First-principles data

We ran DFT (r2SCAN) on the sulfur-aluminum pair (S<sub>O</sub>–Al<sub>Hf</sub>) in monoclinic HfO<sub>2</sub> (q = -1, 4-fold coordinated O site, host O–Hf bond lengths 2.14–2.25 Å) and found that its net atomic charge from Bader analysis for one O atom 3.8 Å from the center of the defect is -1.36 e, its net atomic charge from Bader analysis for one O atom 4.0 Å from the center of the defect is -1.36 e, its net atomic charge from Bader analysis for one Hf atom 4.1 Å from the center of the defect is 2.63 e and its net atomic charge from Bader analysis for one O atom 5.2 Å from the center of the defect is -1.29 e.
When a regular hafnium–oxygen bond near the interface of HfO<sub>2</sub> on silicon(001) (1.7 Å into the amorphous HfO2 from interface 1, the upper (001) face of Si against HfO2, total charge 0, reaction: among the atoms of Hf-O + HF, a step that breaks Si-O, O-Hf, O-H and Hf-F and forms Si-F, O-H and O-Hf) is calculated with hybrid DFT (HSE06) (remark: one path at one site in one model; not checked against measurements), the energy difference between final and initial states, E<sub>f</sub> − E<sub>i</sub> is 1.45 eV.
We ran PBEsol on rescaled r2SCAN geometries on a free-standing 0.58 nm diameter [10-10] nanowire of NbSi2 in P6222 (15 atoms per repeat, as Nb5Si10, 300 K, current along the wire) (remark: not checked against measurements; partly reconstructed from the ideal cut) and found that its conductance in the ballistic limit (Fermi energy shifted by -0.2 eV) is 0.141 G₀, its conductance in the ballistic limit (Fermi energy shifted by -0.1 eV) is 0.881 G₀, its conductance in the ballistic limit (Fermi energy shifted by +0.1 eV) is 0.852 G₀ and its conductance in the ballistic limit (Fermi energy shifted by +0.2 eV) is 1.09 G₀.
When the nitrogen-chlorine pair (N<sub>O</sub>–Cl<sub>O</sub>) in baddeleyite (ZrO<sub>2</sub>) (charge -1, spin 1/2, on the O site with 4 Zr at a mean 2.21 Å and the O site with 3 Zr at a mean 2.09 Å, about C1 symmetry, nucleus: Zr with 7 O at 2.06 to 2.28 Å, 3.11 Å from the atom with the most spin) is calculated with r2SCAN on HSE06 geometries (remark: hardly checked against measurements for such a metal; much of the isotropic part may be the PAW potential's error; the isotropic part is numerically unsure by about 3 MHz; the orbital term is left out, and may be large; the isotropic part lacks core polarization; in a test radical the isotropic part was over 25% off the all-electron value), the isotropic component of the ⁹¹Zr hyperfine tensor is 28.3 MHz.
When N-vacancy defect near the interface between Si<sub>3</sub>N<sub>4</sub> and Si(001) (Δz = 0.5 Å into Si from interface 2, site with coordination 3 (all Si)) is calculated with hybrid DFT (HSE06) (remark: one site in one model; the carrier is trapped on other atoms nearby; its rebonding leaves an atom further out short of a bond; this method missed its lab check), the configuration-coordinate difference ΔQ between the +1 and 0 charge states is 2.3 amu^½ Å.
When an O atom (bonded to 3 Hf at 2.08 to 2.21 Å; 3.9 Å from the defect's centre; 2.8 Å into the amorphous HfO2 from the interface) at an O vacancy (charge 0; 1.5 Å into the amorphous HfO2 from the interface) in a stack of a-HfO<sub>2</sub>-coated WSe<sub>2</sub> monolayer is calculated with r2SCAN ΔSCF on HSE06+D3(BJ) geometries (remark: atoms' shifts narrowly missed their lab check; one small model of the interface), the O 1s XPS peak shift toward higher binding energy from the average position inside the amorphous HfO<sub>2</sub> before the defect is introduced is -0.65 eV.
We ran LC-ωPBE-D3(BJ)/SMD//B3LYP-D4 on the oxidation of the In–P bond in the InP cluster model In(OH)<sub>2</sub>(H<sub>2</sub>O)-PH<sub>2</sub> by H<sub>2</sub>O<sub>2</sub> in aqueous solution (extra explicit H2O: 3, etchant: 1 mol/L, reaction type: multistep oxidation) (remark: this method missed its lab check; B3LYP-D4 and ωB97M-V disagree, so the saddle may be misplaced; the metal has fewer neighbors than in many solids, so may react far more easily than its film; the metal may hold too few waters; ωB97M-V's barriers on metals are below measured ones) and found that its lg(k/s⁻¹) per bond from Eyring theory at 25 °C and c(etchant) = 1 mol/L is -12.0.
When an O atom (bonded to 3 In and 1 Zn; 3.77 Å from the defect) at an O vacancy (charge 0; the missing O was bonded to 3 In and 1 Zn; nearest metals In at 2.0 Å, In at 2.1 Å, In at 2.5 Å, Zn at 2.8 Å and In at 3.0 Å) in In-Zn-O in the amorphous phase (In:Zn at. ratio 2:1) is calculated with LAK on r2SCAN geometries (remark: such values missed their lab check; a learned potential made the glass; it may ionize in a larger cell), the C_Q (e²qQ/h) of ¹⁷O is 1.98 MHz.
We ran r2SCAN + T-matrix and Boltzmann transport on rhenium at the silicon position (Re<sub>Si</sub>) in 4H-SiC (4H phase, h site of the Si sublattice, +1 charge state, spin moment 2 μ<sub>B</sub>, excluding scattering by free carriers, isotropic average) (remark: this method missed its lab check on dopants that give free carriers; the defect's scattering is probably a little low; leaves out scattering by the defect's spin or reorientation; rough, as it's largely extrapolated to long waves) and found that its k<sub>L</sub> (300 K, defect conc. 1e21 cm⁻³) is 39.0 W/(m·K).
We ran DFT (PBEsol) on a single Zn adatom on bare θ-TaN(0001), ending in Ta (unreacted with the surface) (remark: the same calculation in r2SCAN+rVV10 missed its lab check) and found that its adatom adsorption energy vs. free atom, sign chosen so that positive means bound is 2.07 eV.
When B on Si's site next to Si on Hf's site in HfSiO4 in I41/amd (charge 0, spin 1/2, about C1 symmetry, nucleus: Si with 4 O at 1.59 to 1.66 Å, 3.13 Å from the atom with the most spin) is calculated with r2SCAN on HSE06 geometries (remark: a lower, rearranged state exists), the local spin population from Voronoi analysis is 0.005 electrons.
We ran DFT (r2SCAN) on Ru substituting for Si at the (114)[1-10] symmetric tilt grain boundary in C11b WSi2 (most stable site, one solute atom per 0.82 nm²) and found that its nearest Si neighbour distance from the Ru solute is 2.25 Å, its nearest W neighbour distance from the Ru solute is 2.68 Å, its Bader charge of solute Ru is -1.32 e and its Voronoi atomic volume of segregated Ru is 13.2 Å3.